Calculated properties

An unsupported (112) film with a thickness of 0.41 nm, made of Pt2 Si1 (I4/mmm, #139) (2 atomic layers) was studied in DFT (r2SCAN), where its N(E_F) equals 0.439 states/(eV atom).
Within PW6B95-D3(BJ)//ωB97X-D3(BJ), the gas-phase exchange Ru(CH2CHCH2)2(cod) + BH3 = RuH(CH2CHCH2)(cod) + BH2CH2CHCH2 (cod: 1,5-cyclooctadiene) (remark: not checked against measurements; one step's saddle wasn't found in DFT) is found to have an enthalpy of the singlet transition state for step 1 of 2 relative to the separated reactants at 298 K of 31.1 kJ mol⁻¹.
Within rev-vdW-DF2, Ag adatom on monolayer WSe2, biaxial tensile strain ε = 1.5%, single-adatom limit (remark: the same calculation in r2SCAN+rVV10 missed its lab check on metal adatoms) is found to have an adatom adsorption energy E_ads (gas-phase atom as zero, negative if bound) of -0.597 eV.
Within hybrid DFT (HSE06), the Mn_Ga-Zn_Ga associate in wurtzite GaN (P6_3mc, #186) (charge 0, spin 3/2, about Cs symmetry, nucleus: Ga with 4 N at 1.93 to 1.97 Å, 3.17 Å from the atom with the most spin, mean of 2 alike) (remark: the isotropic part lacks core polarization) is found to have a Fermi contact term for ⁶⁹Ga of 31.0 MHz and an anisotropic part (A∥ − a_iso)/2 of the ⁶⁹Ga hyperfine interaction of 1.77 MHz.
Within HSE06 ΔSCF on r2SCAN geometries, a Ga atom (with a share of the trapped electrons; neighbours O at 1.89, 1.95 and 1.95 Å; nearest metal Ga at 2.59 Å; 1.56 Å from the defect) at an O vacancy (charge 0; the missing O was bonded to 2 Ga and 1 Zn; nearest metals Ga at 1.5 Å, Ga at 1.6 Å, Zn at 2.2 Å, Zn at 3.6 Å and Zn at 3.6 Å) in amorphous In-Ga-Zn oxide (In:Ga:Zn = 1:4:1) (remark: not checked against measurements; a learned potential made the glass) is found to have a ΔE_B(Ga 2p) with respect to the pristine-film Ga average of -0.05 eV.
Within DFT-PBEsol, the band of the Si-O stretch of OH bonded to Si (mixed with the motion of the slab's own bonds; 2 modes per cell) at the reacting site before the step O-HfCl3* + tBuOH → O-HfCl2(OtBu)* + HCl (earlier: HfCl4 binds at O-H and loses Cl as HCl) on α-cristobalite SiO2(101) with 4.9 single silanols per nm² (1.6 nm² cell) is found to have an avg. bond length (stretching bonds) of 1.623 Å.
CH3CH2I* → CH3CHI* + H* on Ir(111) with 2.5 Me-amd per nm² (1.61 nm² cell, Me-amd: N,N'-dimethylacetamidinate) was studied in r2SCAN+rVV10//rev-vdW-DF2 (remark: the same calculation in rev-vdW-DF2 missed its lab check on clean surfaces' barriers; the clean surface's cell may differ in width), where its transition-state energy relative to that on the clean surface, both referenced to the gas phase equals 0.66 eV.
Within DLPNO-CCSD(T)/CBS//B3LYP-D4 plus ωB97M-V/SMD solvation, aqueous Si-Ge scission with HF as the etching species (SiH2(GeH3)-GeH3 cluster for SiGe) (1 further explicit water, etchant at 1 mol/L, associative path) (remark: this method missed its lab check; a structure keeps a stray imaginary mode) is found to have a ΔG_PC relative to isolated reactants (T = 25 °C) of -40.1 kJ mol⁻¹.
A Zn atom (with a share of the trapped electrons; neighbours O at 1.91, 2.01 and 2.17 Å; nearest metal Ga at 2.39 Å; 1.48 Å from the defect) at an O vacancy with one H 3.5 Å away (charge -1; as H on metal; the missing O was bonded to 1 Ga and 3 Zn; the metals nearest to the vacant site are Zn at 1.5 Å, Ga at 1.7 Å, Zn at 2.0 Å, In at 3.3 Å and Ga at 3.5 Å) in a-InGaZnO (In:Ga:Zn = 3:2:1) was studied in DFT (r2SCAN) (remark: not checked against measurements; a learned potential made the glass; metals trap two of the electrons, and in HSE06 such forms are almost never as stable as charge +1; without the cell's charged background, about 0.2 eV higher per unit of positive charge; with the core hole its sign may differ), where its ΔE_B(Zn 1s, initial state) with respect to the pristine-film Zn average equals 0.86 eV and its defect-induced initial-state shift in the Zn 1s binding energy of the same atom equals 1.16 eV.
polar orthorhombic ZrO2 (space group Pca2₁) ((011) film at 0% biaxial strain, uniform polarization reversal with the polar and spacer layers swapping roles) was studied in HSE06 on r2SCAN+rVV10 geometries (remark: not checked against measurements), where its energy barrier for polarization reversal equals 42.2 meV per formula unit.
Within hybrid DFT (HSE06), Ag_i in cubic Y2O3 (Ia-3, #206) (in the lowest form on its migration path) (remark: a rival form or path lies close; not checked against measurements) is found to have a relaxation volume at charge +1, Fermi level at the top of the valence band of 12.1 Å³ and a ΔV_rel (q = +1, E_F = E_C) of 16.7 Å³.
V_O near the amorphous-Al2O3/ZnO(11-20) interface (3.5 Å into the amorphous Al2O3 from interface 2, at a site bonded to 3 Al) was studied in hybrid DFT (HSE06) (remark: one site in one model; one charge is only metastable; not converged with the cell's size; this method missed its lab check), where its thermodynamic charge transition level ε(+1/0) referenced to the ZnO valence band maximum equals 3.22 eV, its (+1/0) charge transition level below the CBM of ZnO equals -0.69 eV, its thermodynamic transition level ε(+1/0) relative to the valence band maximum of amorphous Al2O3 equals 3.59 eV and its E_CBM(a-Al2O3) − ε(+1/0) equals 1.85 eV.
gaseous V(OMe) (name: methoxovanadium) was studied in binary-encounter-Bethe (BEB) theory on G0W0 levels//ωB97X-D3(BJ) (remark: not checked against measurements), where its total electron ionization cross section at 8 eV equals 0.250 Å², its total electron ionization cross section at 10 eV equals 0.883 Å², its total electron ionization cross section at 12 eV equals 1.73 Å², its total electron ionization cross section at 15 eV equals 2.90 Å², its total electron ionization cross section at 20 eV equals 4.95 Å² and its total electron ionization cross section at 30 eV equals 7.56 Å².
H_i near the a-ZrO2/a-Al2O3 interface (1.6 Å into the amorphous ZrO2 from interface 2, bonded to 1 O at charge +1, bonded to 2 Zr at charge -1, Fermi level at the VBM of amorphous ZrO2, against H2 molecules) was studied in HISS (remark: one site in one model; its depth differs with its charge; not checked against measurements), where its E^f (q = +1) equals -3.54 eV and its E^f (q = -1) equals 4.70 eV.
Within r2SCAN+rVV10//rev-vdW-DF2, Al(C2H5)3 on Al-terminated RuAl(100) pre-covered with 2.5 EtCp nm⁻² (1.61 nm² cell) (remark: the same calculation in rev-vdW-DF2 missed its lab check on clean surfaces; the clean surface's cell may differ in width; it binds differently on the clean surface) is found to have a shift in adsorption energy vs. the clean surface (positive if weaker) of 1.01 eV.
Within DFT (r2SCAN), an O atom (bonded to 1 Ga and 2 Zn; 2.83 Å from the defect) at an O vacancy (charge +2; the missing O was bonded to 2 Ga and 1 Zn; nearest metals Zn at 1.9 Å, Ga at 1.9 Å, Ga at 3.0 Å, Zn at 3.3 Å and Ga at 3.5 Å) in amorphous Ga-Zn-O with Ga:Zn = 2:1 (remark: such values missed their lab check; a learned potential made the glass) is found to have a C_Q(¹⁷O) of 5.52 MHz and a η_Q of 0.06.
Within r2SCAN+rVV10, a surface Si atom (bonded to 3 N, and to N of the adsorbate; 0.2 Å below the adsorbate-free surface's top heavy atom; one of 2 alike) beside intact adsorbed HfCp(NMe2)3 on bare β-Si3N4 (0001) surface (coverage 0.67 per nm²) (remark: the surface is metastable, as it has a lower form; partly dissociated, with a bond stretched by over 18%; at best metastable, as a reacted form is lower) is found to have a smallest bonded Si–N distance of 1.67 Å, a longest Si-N bond distance of 1.80 Å and a d(Si–N_ads) of 1.81 Å.
Within HSE06 ΔSCF on r2SCAN+rVV10 geometries, a surface Ge atom (bonded to 3 Ge, and to N of the adsorbate; 0.7 Å below the adsorbate-free surface's top heavy atom) beside intact adsorbed NH3 on bare Ge(100) in the p(2×2) buckled-dimer reconstruction (coverage 0.78 per nm²) (remark: a 3p hole stands in for the 3d one) is found to have a binding energy E_b of the germanium 3d5/2 level with respect to the vacuum level of the surface without adsorbates (calibrated to one measured line) of 34.31 eV and an E_B(Ge 3d5/2) − E_B(substrate Ge 3d5/2) of 0.49 eV.
Within binary-encounter-Bethe (BEB) theory on G0W0 levels//ωB97X-D3(BJ), gaseous ReMe3 (name: trimethylrhenium) (remark: not checked against measurements) is found to have a total electron ionization cross section at 50 eV of 17.8 Å², a total electron ionization cross section at 70 eV of 18.2 Å², a total electron ionization cross section at 100 eV of 17.3 Å², a total electron ionization cross section at 200 eV of 13.3 Å², a total electron ionization cross section at 500 eV of 7.63 Å² and a total electron ionization cross section at 1000 eV of 4.59 Å².
the vapor-phase conversion of SiHCl3 and In(CH3)3 into SiCl3CH3 and InH(CH3)2 by exchange of ligands was studied in transition-state theory with Eckart tunneling on r2SCAN-D4//ωB97X-D3(BJ) (remark: not checked against measurements), where its log10 of the bimolecular rate constant in cm³/(molecule·s) at 100 °C (high-pressure limit) equals -27.6, its log10 of the bimolecular rate constant in cm³/(molecule·s) at 200 °C (high-pressure limit) equals -25.1, its log10 of the bimolecular rate constant in cm³/(molecule·s) at 300 °C (high-pressure limit) equals -23.4 and its log10 of the bimolecular rate constant in cm³/(molecule·s) at 400 °C (high-pressure limit) equals -22.2.
centrosymmetric tetragonal P42/nmc HfO2 with S on 3.12% of the anion positions (stress-free, Hf32O62S2 cell) was studied in r2SCAN+rVV10 (remark: the tetragonal cell is distorted, and is tetragonal only on average), where its effective coordination number of hafnium equals 6.6, its average first-shell bond length of Hf equals 2.139 Å, its effective coordination number of oxygen equals 3.4, its average first-shell bond length of O equals 2.139 Å, its effective coordination number of sulfur equals 3.9 and its average first-shell bond length of S equals 2.550 Å.
Within one-shot HSE06 on r2SCAN+rVV10 orbitals and geometries, a free-standing (-111) slab of monoclinic (P21/c) ZrO2 with 6 cation layers (bare, doped with 1 Ce for Zr per 44 Å² cell, dopants in the outermost cation layer) (remark: not checked against measurements) is found to have an E_sol(Ce) per Ce, fluorite CeO2 absorbed, monoclinic ZrO2 expelled of -0.209 eV per Ce.
the reaction Mo(PhEt)2(g) → Mo(s) + PhEt(g) + cyclo[C(CHCH2)CHCHCHCHCH](g) + H2(g) (PhEt: ethylbenzene) was studied in RPBE//rev-vdW-DF2 (remark: this method missed its lab check, putting depositions too far uphill), where its electronic energy change of the reaction, ΔE equals -0.51 eV, its Δ_rG at 200 °C, p_i = 1 bar for every gas equals -2.34 eV, its Δ_rG at 300 °C, p_i = 1 bar for every gas equals -2.68 eV and its Δ_rG at 400 °C, p_i = 1 bar for every gas equals -3.02 eV.
Within DD-PBE0 on HSE06 geometries, the C_O-F_O associate in corundum (Al2O3) (charge 0, spin 1/2, about C1 symmetry, nucleus: O with 4 Al at 1.82 to 1.98 Å, 2.78 Å from the atom with the most spin) is found to have a ¹⁷O isotropic hyperfine coupling constant of -25.0 MHz, a ¹⁷O anisotropic hfi parameter (A∥ − a)/2 of -5.11 MHz, an eQV_zz/h at the ¹⁷O nucleus of 2.22 MHz and a spin-up minus spin-down electron count in the atom's Voronoi cell of 0.035 electrons.
an extra Ni atom in amorphous SnO2 (charge +3, mean over cells) was studied in r2SCAN+rVV10 on r2SCAN geometries (remark: not checked against measurements; a learned potential made the glass; a saddle is unconfirmed; a lower path may be missing), where its effective migration barrier over 10 Å, measured from the lowest site equals 3.17 eV.
TaCl5* → TaCl4* + Cl* on the Si-terminated TaSi2(10-12) surface with 6.5 CH3/nm² preadsorbed (1.53 nm² cell) was studied in harmonic transition-state theory on rev-vdW-DF2 (remark: this method missed its lab check on clean surfaces' barriers; the surface itself rearranges; the layer rearranges into a higher form than its reference, and a lower one may exist; getting through the layer probably has a higher barrier; no saddle, and the path may rise further; may be too fast, as any rise to the separated fragments isn't counted), where its log10 k_f(200 °C) in s⁻¹ equals 2.9, its log10 k_f(300 °C) in s⁻¹ equals 4.1, its log10 k_f(400 °C) in s⁻¹ equals 5.0 and its log10 of the unblocked reaction probability per gas-surface encounter at 300 °C (no blocking by the layer) equals -7.4.
F_i in C1 V1 (Fm-3m, #225) (most stable site, F takes a site of C and pushes that atom out, F next to 6 V and 4 C, host C displaced off the lattice sites, F taken from F2 gas) was studied in RPBE on rescaled r2SCAN geometries (remark: not checked against measurements; run without spin, though r2SCAN would give the crystal moments), where its solution energy without ZPE correction equals 0.25 eV and its E_sol incl. r2SCAN ZPE equals 0.27 eV.
The reaction Mg* + F* + CH4(g) → Mg(CH3)* + HF(g) at a top Mg atom (originally bonded to 3 O and 3 F) on fluorinated MgO(111), with 13.1 F per nm² (1.22 nm² cell) was studied in r2SCAN+rVV10 (remark: not checked against measurements), where its reaction energy of the ligand uptake step equals 3.18 eV.
An In atom (bonded to 6 O; 3.01 Å from the defect) at interstitial H (charge -1; as a hydroxyl; nearest metals Ga at 2.4 Å, In at 2.6 Å, Ga at 2.7 Å, Ga at 2.9 Å and Ga at 2.9 Å) in amorphous In-Ga-O with In:Ga = 1:5 was studied in DFT (r2SCAN) (remark: not checked against measurements; a learned potential made the glass; metals trap two of the electrons, and in HSE06 such forms are almost never as stable as charge +1; without the cell's charged background, about 0.2 eV higher per unit of positive charge; with the core hole its sign may differ), where its ΔE_B(In 1s, initial state) with respect to the pristine-film In average equals -0.17 eV and its defect-induced initial-state shift in the In 1s binding energy of the same atom equals 0.14 eV.
the gas-phase reaction VF4 → VF3 + F was studied in a collision-limit estimate on CCSD(T)//PBE0-D3(BJ) (remark: not checked against measurements; the program warned about an electronic state), where its upper-limit estimate of log10(k_∞ / s⁻¹) at T = 200 °C equals -31.7, its upper-limit estimate of log10(k_∞ / s⁻¹) at T = 300 °C equals -23.1 and its upper-limit estimate of log10(k_∞ / s⁻¹) at T = 400 °C equals -17.1.
Within G0W0@ωB97X-D3(BJ)//ωB97X-D3(BJ), gaseous MoF5(NHMe) (name: pentafluoro(methylamido)molybdenum) (remark: not checked against measurements) is found to have a binding energy of occupied level 19, counted from the highest, with levels of like energy grouped of 35.8 eV, a binding energy of occupied level 20, counted from the highest, with levels of like energy grouped of 36.3 eV and a binding energy of occupied level 21, counted from the highest, with levels of like energy grouped of 37.1 eV.
Within DFT (r2SCAN), a Ga atom (bonded to 4 O; to 5 O without the defect; 2.40 Å from the defect) at an O vacancy (charge 0; the missing O was bonded to 1 In and 2 Ga; nearest metals Ga at 1.7 Å, In at 1.8 Å, Ga at 2.4 Å, Ga at 3.4 Å and Ga at 3.4 Å) in amorphous In-Ga-O with In:Ga = 1:2 (remark: not checked against measurements; a learned potential made the glass; it may ionize in a larger cell; with the core hole its sign may differ) is found to have a ΔE_B(Ga 1s, initial state) with respect to the pristine-film Ga average of 0.65 eV and a defect-induced initial-state shift in the Ga 1s binding energy of the same atom of 0.38 eV.